Simulation summary

Formula  System  Method  Remark  Orientationally averaged ε∞
tetragonal (P42/nmc) HfO2 with Al on 12.5% of the cation sites and compensating vacancies on 3.12% of the O sites, with the dopants clustered on neighbouring sites  stress-free, Hf28Al4O62 cell  LDA  not checked against measurements; the tetragonal cell is distorted, and is tetragonal only on average  4.89
t-phase Hf0.5Zr0.5O2 (P42/nmc) doped with 6.25% Ta (cation-site basis) and 3.12% N (anion-site basis)  no applied stress, one SQS realization with cell contents Hf15Zr15Ta2O62N2  r²SCAN  not checked against measurements; the tetragonal cell is distorted, and is tetragonal only on average; the cell is held, and may deform if free  5.00
monoclinic (P21/c) ZrO2 with Pb on 6.25% of the cation sites and compensating vacancies on 3.12% of the O sites  stress-free, one quasi-random Zr30Pb2O62 cell  PBEsol  not checked against measurements  5.46
cobalt-doped Hf0.5Zr0.5O2 in the polar Pca2_1 phase, Co on 9.38% of cation sites with compensating V_O on 4.69% of O sites  no applied stress, one SQS realization with cell contents Zr15Hf14Co3O61  r²SCAN  not checked against measurements  4.84
zirconium-doped Pca2_1 HfO2 (75% of cation sites) with the dopants filling neighbouring cation planes perpendicular to the polar c axis successively  no applied stress or strain, modeled with a Zr24Hf8O64 cell  PBEsol  not checked against measurements  5.43
polar orthorhombic (Pca21) ZrO2 with Te on 3.12% of the cation sites  no applied stress, one SQS realization with cell contents Zr31TeO64  r²SCAN+rVV10  not checked against measurements  5.13
polar orthorhombic (Pca21) Hf0.5Zr0.5O2 with Ce on 9.38% of the cation sites  stress-free, one quasi-random Zr15Hf14Ce3O64 cell  PBEsol  not checked against measurements  5.59
polar orthorhombic (Pca21) ZrO2 with V on 12.5% of the cation sites and N on 6.25% of the anion sites  no applied stress, one SQS realization with cell contents Zr28V4O60N4  r²SCAN  not checked against measurements; the polar phase is strongly distorted; a more distorted form of the stress-free polar phase is lower  5.36
monoclinic (P21/c) HfO2 with Dy on 12.5% of the cation sites and compensating vacancies on 3.12% of the O sites  stress-free, one quasi-random Hf28Dy4O62 cell  LDA  not checked against measurements  4.86
O-deficient, In-doped monoclinic Hf0.5Zr0.5O2 (P21/c), 18.8% of cation sites holding In and 4.69% of O sites empty for charge neutrality  no applied stress, one SQS realization with cell contents Hf13Zr13In6O61  HSE06  not checked against measurements  4.24
beryllium-doped Hf0.5Zr0.5O2 in the polar Pca2_1 phase, Be on 9.38% of cation sites with compensating V_O on 4.69% of O sites  no applied stress, one SQS realization with cell contents Zr15Hf14Be3O61  PBEsol  not checked against measurements  5.07
t-phase (P42/nmc) ZrO2 with La and Ge dopants on 12.5% and 6.25% of the cation sites and compensating vacancies on 3.12% of the O sublattice  no applied stress, one SQS realization with cell contents Zr26La4Ge2O62  LDA  not checked against measurements; the tetragonal cell is distorted, and is tetragonal only on average  5.36
tetragonal (P42/nmc) ZrO2 with Sr on 6.25% of the cation sites and compensating vacancies on 3.12% of the O sites, with the dopants filling adjacent cation planes in turn, normal to the polar phase's b axis  stress-free, Zr30Sr2O62 cell  r²SCAN+rVV10  not checked against measurements  4.98
cation-codoped polar orthorhombic Hf0.5Zr0.5O2 containing La (3.12% of cation sites) and Ta (3.12% of cation sites)  no applied stress, one SQS realization with cell contents Hf15Zr15LaTaO64  PBEsol  not checked against measurements  5.35
polar orthorhombic (Pca21) ZrO2 with Ge on 9.38% of the cation sites  no applied stress, one SQS realization with cell contents Zr29Ge3O64  r²SCAN+rVV10  not checked against measurements; the polar phase is strongly distorted  4.96
monoclinic (P21/c) Hf0.5Zr0.5O2 with Gd on 12.5% of the cation sites, Ce on 6.25% of the cation sites and compensating vacancies on 3.12% of the O sites  stress-free, one quasi-random Hf13Zr13Gd4Ce2O62 cell  HSE06  not checked against measurements  4.34
cerium-doped Pca2_1 ZrO2 (12.5% of cation sites) with the dopants filling neighbouring cation planes perpendicular to the polar c axis successively  no applied stress or strain, modeled with a Zr28Ce4O64 cell  r²SCAN+rVV10  not checked against measurements  5.30
tetragonal ZrO2 (P42/nmc) with cation sites 6.25% occupied by Al and O sites 1.56% vacant for compensation and 3.12% vacant uncompensated  no applied stress, one SQS realization with cell contents Zr30Al2O61  LDA  not checked against measurements  6.06
t-phase (P42/nmc) Hf0.5Zr0.5O2 with Y and Ge dopants on 12.5% and 6.25% of the cation sites and compensating vacancies on 3.12% of the O sublattice  no applied stress, one SQS realization with cell contents Hf13Zr13Y4Ge2O62  r²SCAN+rVV10  not checked against measurements; the tetragonal cell is distorted, and is tetragonal only on average  4.74
tetragonal (P42/nmc) ZrO2 with Sr on 3.12% of the cation sites and compensating vacancies on 1.56% of the O sites  clamped to the polar phase's (001) plane at -1% biaxial strain, in its own lowest orientation, one quasi-random Zr31SrO63 cell  r²SCAN+rVV10  not checked against measurements  5.03
polar orthorhombic (Pca21) Hf0.5Zr0.5O2 with Bi on 18.8% of the cation sites and compensating vacancies on 4.69% of the O sites  stress-free, one quasi-random Hf13Zr13Bi6O61 cell  PBEsol  not checked against measurements; the polar phase is strongly distorted  5.64
Y,Sc-codoped m-ZrO2 (P21/c), 3.12% Y and 3.12% Sc per cation site, compensating V_O on 1.56% of O sites  no applied stress, one SQS realization with cell contents Zr30YScO63  PBEsol  not checked against measurements  5.22
Te-doped tetragonal HfO2 (P42/nmc) with 12.5% of the cation sites substituted  no applied stress, one SQS realization with cell contents Hf28Te4O64  r²SCAN+rVV10  not checked against measurements; the tetragonal cell is distorted, and is tetragonal only on average  4.88
polar orthorhombic (Pca21) HfO2 with Ti on 3.12% of the cation sites  no applied stress, one SQS realization with cell contents Hf31TiO64  LDA  not checked against measurements  5.24